According to hybrid DFT (HSE06), interstitial copper in diamond cubic Si in Fd-3m (net spin 0 μB at charge +1 and 1 μB at charge 0) (remark: depends on the cell's size; such values missed their lab check) has a FWHM at 0 K of the luminescence from electron capture by a centre of charge +1 of 0.04 eV and a FWHM at 0 K of the luminescence from hole capture by a centre of charge 0 of 0.04 eV.
According to hybrid DFT (HSE06), Te on O's site in monoclinic HfO2 in P21/c (on the O site with 4 Hf neighbours at a mean 2.20 Å, net spin 0 μB at charge +4 and 1 μB at charge +3) (remark: it has rearranged away from the named sites; one charge is never the lowest (negative U); an unsure charge correction; the host also self-traps holes; such values missed their lab check) has a FWHM at 0 K of the luminescence from hole capture by a centre of charge +3 of 0.54 eV.
According to HISS, Pt on Si's site in β-Si3N4 in P63/m (net spin 1 μB at charge -3 and 0 μB at charge -4) (remark: an unsure charge correction; such values missed their lab check) has a FWHM at 0 K of the luminescence from hole capture by a centre of charge -4 of 0.50 eV.
According to hybrid DFT (HSE06), the complex formed by interstitial hydrogen and a vacant gallium site in hexagonal GaN (net spin 1 μB at charge -1 and 0 μB at charge -2) (remark: such values missed their lab check) has a FWHM at 0 K of the luminescence from electron capture by a centre of charge -1 of 0.43 eV and a FWHM at 0 K of the luminescence from hole capture by a centre of charge -2 of 0.34 eV.
According to HISS, a molybdenum-for-silicon substitution in 4H-SiC (on the quasi-cubic site of Si, net spin 0 μB at charge +2 and 1 μB at charge +1) (remark: such values missed their lab check) has a FWHM at 0 K of the luminescence from electron capture by a centre of charge +2 of 0.43 eV.
According to HISS, a vacant gallium site in monoclinic Ga2O3 (on the Ga site with 4 O neighbours at a mean 1.84 Å, net spin 3 μB at charge +2 and 2 μB at charge +1) (remark: the same atoms are lower as another defect; the spin is unsure; such values missed their lab check) has a FWHM at 0 K of the luminescence from electron capture by a centre of charge +2 of 0.69 eV.
At the DD-r2SCAN level, the complex formed by a vacant oxygen site and an aluminum-for-gallium substitution in monoclinic InGaZnO4 in P2/m (with its cations ordered, on the O site with 2 Ga + 2 Zn neighbours at a mean 1.99 Å, net spin 1 μB at charge +1 and 0 μB at charge 0, in a metastable form at charge +1) (remark: one charge is never the lowest (negative U); the pair isn't bound at some charges; such values missed their lab check) shows a FWHM at 0 K of the luminescence from hole capture by a centre of charge 0 of 0.47 eV.
At the DD-r2SCAN level, Sc on Si's site in alpha-quartz SiO2 in P3221 (net spin 1 μB at charge 0 and 0 μB at charge -1) (remark: such values missed their lab check) shows a FWHM at 0 K of the luminescence from electron capture by a centre of charge 0 of 0.73 eV and a FWHM at 0 K of the luminescence from hole capture by a centre of charge -1 of 0.66 eV.